compound & space group & case & functional & result \\
\hline
Cu2SnS2 & Pm & - & DFT (r2SCAN) & Cu phonon band center 103 cm^-1; Sn phonon band center 84 cm^-1; S phonon band center 228 cm^-1 \\
SrCa2Sb2 & P-3m1 & at 300 K & r2SCAN+rVV10 & percentage ratio of third-order to harmonic forces under classical thermal sampling 19; percentage share of four-phonon interactions in the scattering of heat-conducting phonons 8; percentage contribution of tunneling to thermal conductivity 2 \\
trigonal PtRu$_{2}$O$_{6}$ & P-3m1 & - & DFT (r2SCAN) & one-dimensional rms displacement of Pt atoms at 298 K 0.048 Å; one-dimensional rms displacement of Ru atoms at 298 K 0.051 Å; one-dimensional rms displacement of O atoms at 298 K 0.068 Å \\
monoclinic CdAl$_{4}$O$_{7}$ & C2/c & - & hybrid DFT (HSE06) & clamped-ion dielectric permittivity ε(∞) 2.78; optical index n 1.67; optical anisotropy Δn 0.039; electronic zero-frequency reflectivity R(0) 0.063; electronic polarizability α$_{e}$ 13.0 Å³ per formula unit \\
rhombohedral TbH$_{2}$Br & R-3m & electron carriers & r2SCAN+SOC & Seebeck coefficient at 300 K and a carrier concentration of 1e+18 cm⁻³ -624 μV/K; Seebeck coefficient at 300 K and a carrier concentration of 1e+19 cm⁻³ -427 μV/K; Seebeck coefficient at 300 K and a carrier concentration of 1e+20 cm⁻³ -240 μV/K; Seebeck coefficient at 300 K and a carrier concentration of 1e+21 cm⁻³ -102 μV/K \\
rhombohedral La$_{3}$Mg$_{2}$Sb$_{3}$O$_{14}$ & R-3m & hole transport & HSE06+SOC & Seebeck coefficient at 600 K and a carrier concentration of 1e+18 cm⁻³ 781 μV/K; Seebeck coefficient at 600 K and a carrier concentration of 1e+19 cm⁻³ 583 μV/K; Seebeck coefficient at 600 K and a carrier concentration of 1e+20 cm⁻³ 387 μV/K; Seebeck coefficient at 600 K and a carrier concentration of 1e+21 cm⁻³ 204 μV/K \\
monoclinic CaMg$_{5}$Se$_{6}$ & C2/m & hole transport & HSE06+SOC & Seebeck coefficient at 900 K and a carrier concentration of 1e+18 cm⁻³ 692 μV/K; Seebeck coefficient at 900 K and a carrier concentration of 1e+19 cm⁻³ 494 μV/K; Seebeck coefficient at 900 K and a carrier concentration of 1e+20 cm⁻³ 299 μV/K; Seebeck coefficient at 900 K and a carrier concentration of 1e+21 cm⁻³ 131 μV/K \\
Sr5Al9 & R-3m & - & DFT (r2SCAN) & one-dimensional rms displacement of Sr atoms at 298 K 0.103 Å; one-dimensional rms displacement of Al atoms at 298 K 0.099 Å \\